Calculated properties

[r2SCAN+rVV10] Si(001)-(2×1):H surface (termination intact outside the sites involved), band of the bend of SiH bonded to Ge and two Si (2 modes per cell) at the reacting site after the step GeH4(g) → GeH3* + H* (at the two atoms of one dimer (bare Si and bare Ge)), 2.4 nm² cell (remark: not checked against measurements; the product may have lower forms): infrared intensity (per cell, field normal to the surface) = 0.6 km/mol
[DFT (r2SCAN)] amorphous oxide of In and Ga in the atomic ratio 1:5, O atom (bonded to 3 Ga; 3.68 Å from the defect) at interstitial H (charge +1; as a hydroxyl; nearest metals Ga at 2.4 Å, Ga at 2.5 Å, In at 2.5 Å, Ga at 2.7 Å and Ga at 3.3 Å) (remark: not checked against measurements; a learned potential made the glass; without the cell's charged background, about 0.2 eV higher per unit of positive charge; with the core hole its sign may differ): initial-state O 1s binding-energy shift (relative to its element's mean in the defect-free film) = 0.50 eV, initial-state O 1s binding-energy shift (relative to the same atom without the defect) = 0.15 eV
[HSE06 ΔSCF on r2SCAN+rVV10 geometries] (101) surface of α-cristobalite SiO₂ with a single-silanol density of 4.9 nm⁻², C atom (bonded to 3 C and Sr; one of 10 alike) of intact adsorbed Sr(C5Me5)2, coverage 0.61 per nm² (remark: not checked against measurements; at best metastable, as a reacted form is lower): core-level C 1s binding-energy shift (relative to C bonded to 3 C and Sr in gaseous Sr(C5Me5)2) = -0.70 eV
[a mean-field microkinetic model on RPBE//rev-vdW-DF2 (worse than guessing on published processes)] thermal ALD of RuAl on Al/Ru-terminated RuAl(110) from Ru3(CO)12, then AlH3(N(CH3)3), doses: 10 Pa for 2 s then 100 Pa for 10 s, with 5 s purges (remark: this model missed its lab check; growth from the precursor alone may be false; the model has no sink for the precursor's carbon, so any that stays limits growth; unlimited, CVD-like growth from an endless supply of gas, off the film's composition, with solid C favoured; the co-reactant alone keeps depositing its own metal): net Al growth per cycle (200 °C) = 300000 atoms/nm², net Ru growth per cycle (200 °C) = 7200 atoms/nm², net Al growth per cycle (300 °C) = 1.2e+07 atoms/nm², net Ru growth per cycle (300 °C) = 37000 atoms/nm², net Al growth per cycle (400 °C) = 1.1e+07 atoms/nm², net Ru growth per cycle (400 °C) = 120000 atoms/nm²
[DFT (r2SCAN)] trigonal Ni₂Al₃ (space group #164), D513 structure, in shear on (0001) along [-12-10], other stresses relaxed (remark: the indices depend on the axes' setting, which may be turned 180° about c from the usual one): volume change (at 1.4% shear strain) = 0.0 %, volume change (at 3.5% shear strain) = 0.1 %, volume change (at 7% shear strain) = 0.2 %, volume change (at 10.5% shear strain) = 0.5 %, volume change (at 14% shear strain) = 0.9 %, volume change (at 17.5% shear strain) = 1.3 %
[rev-vdW-DF2 on r2SCAN+rVV10 geometries] amorphous SiOC (9 at.% C, no H, modeled as Si₄₂C₁₀O₆₄), reaction Si-O + H2S → Si-SH + H-O of one molecule with one Si-O bond, at the bond with the lowest transition state found (remark: barely checked against measurements; the glass is a bond-switching model; probably about 0.2 eV too low, to judge by coupled cluster on molecules): activation barrier (from the molecule's lowest state beside the bond) = 0.92 eV
[binary-encounter-Bethe (BEB) theory on G0W0 levels//ωB97X-D3(BJ)] gaseous thiophene (remark: not checked against measurements): total electron-impact ionization cross section at 70 eV = 13.1 Å², total electron-impact ionization cross section at 100 eV = 12.6 Å², total electron-impact ionization cross section at 200 eV = 9.74 Å², total electron-impact ionization cross section at 500 eV = 5.61 Å², total electron-impact ionization cross section at 1000 eV = 3.37 Å²
[HISS] vacant Al site close to the coherent, pseudomorphic Al₀.₅Ga₀.₅N/GaN(0001) interface, 1.6 Å into the Al0.5Ga0.5N from interface 1, the Ga face, (0001), of GaN against Al0.5Ga0.5N, at a site bonded to 4 N (remark: one site in one model; a metastable level in HSE06; the defect moves or rebonds away from this site; a broken-symmetry spin state; the same calculation in HSE06 missed its lab check): transition level above valence band of GaN (+2/+1) = 0.61 eV
[HSE06-D3(BJ)//r2SCAN+rVV10] adsorbate-free rutile-type SnO₂(110), ligand transfer O* + TiF4 → O-TiF3* + F*, which hands F to a top Sn atom (originally bonded to 5 O), 1.29 nm² cell (remark: not checked against measurements; a higher saddle may lie on the way; sensitive to the slab's thickness; the saddle may be that of another motion): activation barrier (from the adsorbed state) = 0.28 eV, transition-state energy (relative to the separated reactants) = -1.92 eV, reverse barrier = 0.21 eV, overall barrier (largest rise from any state to a later one) = 0.28 eV
[DD-PBE0 on HSE06 geometries] wurtzite aluminium nitride, substitutional Hf on the Al site adjacent to substitutional Ti on the Al site, charge 0, spin 1, about C1 symmetry, nucleus: Ti with 4 N at 1.99 to 2.11 Å, part of the defect and with the most spin (remark: not checked against measurements): quadrupole coupling eQVzz/h of ⁴⁷Ti = -37.1 MHz
[DFT (r2SCAN)] hexagonal Ti₂AlN (space group #194), vacancy-mediated migration of Hf, on Al's site, paired with a vacancy of Al (remark: this method missed its lab check; an upper bound): activation energy of diffusion at a fixed vacancy concentration = 0.85 eV
[LAK on r2SCAN geometries] amorphous oxide of Ga and Zn in the atomic ratio 1:1, O atom (bonded to 1 Ga and 3 Zn; 2.87 Å from the defect) at an O vacancy holding one H (charge +1; as H on metal; the missing O was bonded to 2 Ga and 1 Zn; nearest metals Ga at 1.8 Å, Zn at 2.1 Å, Ga at 2.8 Å, Zn at 2.9 Å and Ga at 3.2 Å) (remark: such values missed their lab check; a learned potential made the glass; the sign means little, as η is near 1): quadrupole coupling C_Q of ¹⁷O = -3.90 MHz
[hybrid DFT (HSE06)] tetragonal PbTiO3 (space group P4mm), Ir on Ti's site, with the pure elements as reservoirs (remark: a lower state may be missing; a hybrid suits this metal reservoir poorly; not checked against measurements): formation energy with Fermi level at valence band top (charge -3) = 15.95 eV
[DFT (r2SCAN)] diffusion of the pair of substitutional Al and a vacancy on Si sites in bulk tetragonal WSi2 (remark: this method missed its lab check): migration barrier = 0.67 eV
[optB88-vdW//rev-vdW-DF2] TaI₅(ads) → TaI₄(ads) + I(ads) on Al-terminated Al₃Ta(110), C₂H₅-precovered at 5.0 nm⁻², 1.4 nm² cell (remark: the same calculation in rev-vdW-DF2 missed its lab check on clean surfaces' barriers; the layer rearranges into a higher form than its reference, and a lower one may exist; any barrier to entering the layer is left out): energy of the transition state relative to the gas-phase reactant = -0.49 eV
[r2SCAN-D4//ωB97X-D3(BJ)] gas-phase oxidative addition of SiH₂Cl₂ to Pt(CH₃)₂(CO)₂ to form Pt(SiH₂Cl)(CH₃)₂Cl(CO)₂ (remark: the same calculation in ωB97M-V missed its lab check on transition metals' reaction enthalpies; the path may end in a higher isomer of the product): reaction enthalpy at 298 K = 52.0 kJ/mol
[r2SCAN with a full core hole] In-Ga-Zn oxide (amorphous, 1:4:1 metal atomic ratio), O atom (neighbours Ga at 1.91 Å (which has 5 O), Ga at 1.97 Å (5 O), In at 2.12 Å (6 O)), defect-free, quenched sample 8, 1 eV broadening, energy scale calibrated to ZnO's measured peak (remark: not checked against measurements; a learned potential made the glass): peak cross-section of the O K-edge absorption (1st of 4 peaks) = 1.35 Mb, peak cross-section of the O K-edge absorption (2nd of 4 peaks) = 0.61 Mb, peak cross-section of the O K-edge absorption (3rd of 4 peaks) = 0.61 Mb, peak cross-section of the O K-edge absorption (4th of 4 peaks) = 0.45 Mb
[DFT (PBEsol)] perovskite-type SrZrO₃ in which 1 Sr are replaced by Bi and 1 Sr by K, per 8 formula units, lowest arrangement found, stress-free, space group P1, pseudocubic axes a ≤ b ≤ c (remark: not checked against measurements; functionals give different space groups; the cell is polar, so this may be a frozen ferroelectric's response; includes local shifts around the defects): ionic polarization from formal charges = 7.9 μC/cm²
[DD-PBE0 on HSE06 geometries] hexagonal gallium mononitride, substitutional Mn on the Ga site adjacent to substitutional Zn on the Ga site, charge -1, spin 2, about Cs symmetry, nucleus: Ga with 4 N at 1.92 to 1.96 Å, 3.16 Å from the atom with the most spin, mean of 2 alike (remark: the isotropic part lacks core polarization): isotropic ⁶⁹Ga hyperfine coupling a = 10.8 MHz, axial ⁶⁹Ga hyperfine coupling b (A∥ = a + 2b) = 0.75 MHz
[r2SCAN+rVV10] (100)-oriented MgO with a clean surface, ligand transfer O* + PF5 → O-PF4* + F*, which hands F to a top Mg atom (originally bonded to 5 O), 1.41 nm² cell (remark: not checked against measurements; a halogen has also taken the site of a surface O): reaction energy (from the separated reactants to the product, at the best site found) = -2.55 eV
[DFT (r2SCAN)] amorphous oxide of In and Ga in the atomic ratio 1:2, Ga atom (with a share of the trapped electrons; neighbours O at 1.84, 1.84 and 1.99 Å; nearest metal In at 2.54 Å; 4.52 Å from the defect) at interstitial H (charge -1; as a hydroxyl; nearest metals Ga at 2.5 Å, In at 2.7 Å, Ga at 3.1 Å, In at 3.2 Å and Ga at 3.2 Å) (remark: such values missed their lab check; a learned potential made the glass; the structure isn't a minimum in HSE06; metals trap two of the electrons, and in HSE06 such forms are almost never as stable as charge +1; includes a lasting rearrangement of the glass): quadrupole coupling C_Q of ⁷¹Ga = 29.9 MHz, field-gradient asymmetry η = 0.79
[RPBE-D3//r2SCAN+rVV10] SiMe3F adsorbed on bare monoclinic HfO2(-111), coverage 0.76 per nm², intact (remark: not checked against measurements; at best metastable, as a reacted form is lower in r2SCAN+rVV10): adsorption energy (negative if bound) = -0.79 eV
[r2SCAN with semicore states] In-Ga-Zn oxide (amorphous, 2:1:2 metal atomic ratio), O atom (bonded to 3 In and 1 Zn at 2.06 to 2.23 Å), defect-free, quenched sample 5 (remark: such values missed their lab check; a learned potential made the glass): quadrupole coupling C_Q of ¹⁷O = -3.73 MHz
[r2SCAN on r2SCAN+rVV10 geometries] bare (0001)-oriented titanium surface, N atom (in C2H6N; bonded to 2 C, and to 2 Ti of the surface) of reacted SiMe2(NMe2)2 (split into C4H10NSi (on Ti), 2 × H (on Ti) and C2H6N (on Ti)), coverage 0.84 per nm² (remark: other products may be lower): Bader charge of N (ground state) = -1.32 e, Bader charge of N (with the core hole, counting its charge) = -1.24 e, adsorbate's gain of Bader electrons with the core hole (which overstates the charge transfer) = 0.59
[DFT (PBEsol)] Ag (space group Fm-3m), Ar on Ag's site at the 1/2⟨110⟩ edge dislocation, Burgers vector 1/2⟨110⟩, line along ⟨112⟩, glide plane (111), one defect per 9.9 Å of line (remark: the same calculation in r2SCAN missed its lab check): binding energy to the dislocation (positive if they attract) = 0.50 eV
[BEEF-vdW on rescaled rev-vdW-DF2 geometries] hydrogen diffusion from below toward the W(100) surface, 1.2 H atoms/nm², from its most stable site 2.15 to 4.3 Å deep to that up to 2.15 Å deep (remark: the same calculation in rev-vdW-DF2 missed its lab check): overall barrier (without zero-point energy) = 0.36 eV
[DFT (PBEsol)] (Sc, Cl) co-doped rutile TiO₂ with 1 Sc replacing Ti and 1 Cl replacing O in 16 formula units, lowest arrangement found, stress-free, space group Cm, the ideal rutile cell's axes a ≤ b (remark: the same calculation in PBEsol on the r2SCAN+rVV10 structure missed its lab check; the rutile cell can't hold a distortion that may lower it): optical permittivity along a = 6.59, optical permittivity along b = 6.59, optical permittivity along c = 7.99
[r2SCAN+rVV10] Ge(100)-(2×1), with one H on each dimer atom, etch step (*Ge)2GeF2 + F(g) → (*Ge)GeF3 + *Ge• (F• breaking the Ge-Ge back bond; once the site has reacted with 1 HF), 1.28 nm² cell (remark: its electronic state is in doubt; the saddle covers only part of the step; the saddle may be that of another motion): Ge-F distance at the transition state (a bond that the reaction forms) = 2.25 Å, Ge-Ge distance at the transition state (a bond that the reaction breaks) = 2.50 Å, lower bound on the transition state's imaginary frequency = 135 cm-1
[DFT (r2SCAN)] orthorhombic calcium monosilicide (space group #63), N at an interstitial site adjacent to a Ca vacancy: relaxation volume (192-site supercell) = 5.5 Å³, distance from the defect atom to the nearest Si atom = 1.70 Å, distance from the N defect atom to the center of the vacant site = 3.79 Å, Bader charge of the N defect atom = -2.12 e
[DFT (r2SCAN)] hexagonal tantalum(III) nitride (space group #189), He hopping between interstitial positions, at the highest saddle for diffusion along [001], He next to 3 Ta and 3 N: vibrational energy ħω of He in the fixed host (lower of two modes across the path) = 105 meV, vibrational energy ħω of He in the fixed host (higher of two modes across the path) = 145 meV
[optB86b-vdW] two GaSe-type Ga₂SeTe layers, Te-Ga-Ga-Se (from the bottom) on Se-Ga-Ga-Te (from the bottom), AbbA BaaB stacked, sites lettered from the bottom, anions in capitals (remark: not checked against measurements; sensitive to the choice of valence shells): interlayer spacing between the facing atomic planes = 3.466 Å
[ωB97M-V/C-PCM//B3LYP-D4] neutral aqueous hydrolysis of Si(OH)₂F–OSi(OH)₃ (a cluster mimicking SiO₂) at the Si–O bond, 1 further explicit water, in pure water, an alternative to the lowest path found, associative path (remark: this method missed its lab check): Gibbs energy barrier at 25 °C (largest rise from the reactants or any minimum reached first) = 85.6 kJ/mol